Simulation summary

crystal & space group & functional & result \\
\hline
AlCa11As9 & Iba2, #45 & r2SCAN & nearest neighbours (As–As) 2.50 Å; nearest neighbours (Al–As) 2.53 Å; nearest neighbours (Ca–As) 2.81 Å \\
Ta3Ge2 & P4/mbm, #127 & r2SCAN & volume 16 Å³ per atom \\
NaIn3F6 & Fm-3m & r2SCAN & energy of formation -2.4 eV per atom \\
Cu4La3Ge4 & Immm, #71 & r2SCAN & electrons per atom (filled shells, La 5d) 2.2; band centre from the Fermi level (filled shells, La 5d) -2.35 eV; electrons per atom (filled shells, La 4f) 0.2; band centre from the Fermi level (filled shells, La 4f) -1.78 eV; electrons per atom (filled shells, Cu 3d) 9.7; band centre from the Fermi level (filled shells, Cu 3d) -3.25 eV \\
Au6Pd2Sc & C2/m, #12 & r2SCAN & mean interband ε2 from 800 to 2500 nm 35 \\
Al3Cu2IrSc3 & P-62m, #189 & r2SCAN & width of hyperbolic range 0.00 eV; mean interband ε2 from 800 to 2500 nm 35 \\
Dy4Te3S4 & C2/m & r2SCAN+rVV10 & elastic constant (C11) 106 GPa; elastic constant (C12) 39.3 GPa; elastic constant (C13) 38.9 GPa; elastic constant (C22) 92.7 GPa; elastic constant (C23) 37.5 GPa; elastic constant (C33) 98.8 GPa \\
TiGa6 & P63/mmc & r2SCAN & mean Bader charge (Ti) 1.22 e; mean Bader charge (Ga) -0.20 e \\
Mn2Fe3Sb(PO4)6 & R3 & r2SCAN+U & elastic constant (C11) 237 GPa; elastic constant (C12) 109 GPa; elastic constant (C13) 89.8 GPa; elastic constant (C33) 202 GPa; elastic constant (C44) 50.4 GPa; elastic constant (C14) -0.7 GPa \\
Ni2Mg2Ge3 & C2/m, #12 & r2SCAN & elastic constant (C44) 56.7 GPa; elastic constant (C55) 39.1 GPa; elastic constant (C66) 27.7 GPa; elastic constant (C15) 6.3 GPa; elastic constant (C25) 12.0 GPa; elastic constant (C35) 14.2 GPa \\
NdMgNi4H4 & Pmn21 & r2SCAN & elastic constant (C11) 204 GPa; elastic constant (C12) 73.8 GPa; elastic constant (C13) 83.5 GPa; elastic constant (C22) 178 GPa; elastic constant (C23) 99.4 GPa; elastic constant (C33) 175 GPa \\
AgTlCsCl4 & Cmcm, #63 & r2SCAN+rVV10 & colour CIELAB (L*) 27; colour CIELAB (a*) 16; colour CIELAB (b*) -9; colour CIELAB (C*) 18 \\
Ga2Ag2Mg5 & C2/m, #12 & r2SCAN & mean Bader charge (Mg) 1.44 e; mean Bader charge (Ag) -2.15 e; mean Bader charge (Ga) -1.45 e \\
Ir2Zr5 & C2/c, #15 & r2SCAN & volume 22 Å³ per atom \\
Pd6MnTa & P4/mmm, #123 & r2SCAN & bulk modulus 187 GPa \\
Sb2Se & P21/m & r2SCAN+rVV10 & field gradient Vzz (Se) -33.6 ×10²¹ V/m²; field gradient's asymmetry (Se) 0.45 \\
Ga2InCa3 & P4/mmm, #123 & r2SCAN & wavelength (dip in reflectance) 480 nm; reflectance (dip in reflectance) 46 % \\
Sc3PdAg3O8 & C2/m, #12 & r2SCAN & mean Bader basin volume (Ag) 22.5 Å³; mean Bader basin volume (Pd) 11.3 Å³; mean Bader basin volume (Sc) 8.4 Å³; mean Bader basin volume (O) 13.7 Å³ \\
InPd5Ba12 & Immm, #71 & r2SCAN & energy of formation -0.4 eV per atom \\
Ga10PdLa3 & Pmmm, #47 & r2SCAN & colour CIELAB (L*) 79; colour CIELAB (a*) 0.00; colour CIELAB (b*) 1; colour CIELAB (C*) 1 \\
C10H8F3LiN4O & P-1, #2 & r2SCAN+rVV10 & field gradient Vzz (Li) 0.105 ×10²¹ V/m²; field gradient's asymmetry (Li) 0.75; quadrupole coupling size (Li) 0.102 MHz; highest NQR line (Li) 0.055 MHz; field gradient Vzz (O) -18.7 ×10²¹ V/m²; field gradient's asymmetry (O) 0.82 \\
Co4NbSc3 & I4/mmm, #139 & r2SCAN & interband ε2 (0.5 eV) 47; interband ε2 (0.75 eV) 25; interband ε2 (1 eV) 15; interband ε2 (1.25 eV) 15; interband ε2 (1.5 eV) 17; interband ε2 (2 eV) 19 \\
Hg2NaK3F9 & P-3m1, #164 & r2SCAN & resistivity times mean free path along worst axis 316 ×10⁻¹⁶ Ω m²; spin polarisation of current -100 % \\
Ga5AuRh6 & Cmmm, #65 & r2SCAN & calculated band gap with spin-orbit coupling 0.00 eV \\